Computed values

Crystal; Symmetry; System; Theory; Remark; Result
bare W(100) slab; -; one impact of a neutral 15 eV He atom, incident along the normal, on a line that passes 1.81 Å from W at the top and 1.89 Å from W at the top, slab at 0 K; r²SCAN+rVV10 on r²SCAN geometries; "not checked against measurements; one trajectory, not a mean"; lasting energy change (of the relaxed slab holding the He and whatever left it, at rest, over the untouched slab and the free projectile) 5.71 eV
O vacancy near the amorphous Al₂O₃/amorphous InGaZnO₄ interface; -; 5.1 angstroms inside the Al₂O₃ (amorphous) from interface 1; TASK; "one site in one model; one charge is only metastable; a nearby site is lower; a lower state of another sort isn't counted; a lower structure may be missing; the same calculation in HSE06 missed its lab check"; "ε(+2/+1) − E_VBM, a-InGaZnO₄ 2.96 eV; ε(+2/0) − E_VBM, a-InGaZnO₄ 2.86 eV"
aqueous cleavage of the Si-Si bond of SiH3-SiH3 (a cluster model of silicon) by F⁻ with NH4⁺; -; extra explicit H2O: 3, etchant: 1 mol/L, preassociated, mechanism: associative; ωB97M-V/C-PCM//B3LYP-D4; this method missed its lab check; Gibbs free energy of the product complex relative to the separated reactants at 25 °C -43.5 kJ/mol
a-WO₃ surface (4.1 OH nm⁻²) representing the native oxide of tungsten; -; reaction O-H* + Hf(OiPr)4 → O-Hf(OiPr)3* + iPrOH (Hf(OiPr)4 = tetraisopropoxohafnium), at a gas pressure of 10 Pa, in a 1.46 nm² simulation cell; transition-state theory on rev-vdW-DF2//r²SCAN+rVV10; "not checked against measurements; an upper limit; one patch of a glass that a learned potential made; other bonds change too"; "Arrhenius desorption energy E_des of the gaseous product, T = 250 °C 0.97 eV; lg(k_des/s⁻¹) for gaseous product desorption, T = 250 °C 9.1"
an isolated pair of neutral Sc and Tc atoms; -; lowest electronic state found, positive if the Tc end is positive; scalar-relativistic r²SCAN; -; "dipole moment with the atoms 1.2 Å apart 0.41 D; dipole moment with the atoms 1.3 Å apart -0.32 D; dipole moment with the atoms 1.4 Å apart -1.01 D; dipole moment with the atoms 1.5 Å apart -1.62 D; dipole moment with the atoms 1.6 Å apart -2.86 D; dipole moment with the atoms 1.8 Å apart -2.51 D"
TiSi₂; Fddd; bound S–vacancy pair, with the vacancy on the Si site,, S coordinated by 5 Ti and 7 Si, vacancy formation energy included, S from H₂S releasing H₂, removed Si referenced to elemental Si; r²SCAN+rVV10 on rescaled r²SCAN geometries; not checked against measurements; "energy of solution ΔE_sol (ZPE not included) -0.20 eV; solution energy including r2SCAN zero-point energy -0.29 eV"
YRh₅; P6/mmm; -; LAK; "not checked against measurements; the lattice has imaginary phonons at 295 K in one or more functionals"; "(ρ₀λ)_a, constant mean free path 8.74 ×10⁻¹⁶ Ω m²; (ρ₀λ)_c, constant mean free path 5.46 ×10⁻¹⁶ Ω m²; directionally averaged resistivity–mean free path product, constant-λ approximation 7.29 ×10⁻¹⁶ Ω m²"
surface reaction CHC(O)CH₂O_ads → CHC(O)CHO_ads + H_ads on single-crystal Cu(111); -; -; r²SCAN+rVV10//rev-vdW-DF2; the same calculation in rev-vdW-DF2 missed its lab check; activation energy from the adsorbed reactant 1.19 eV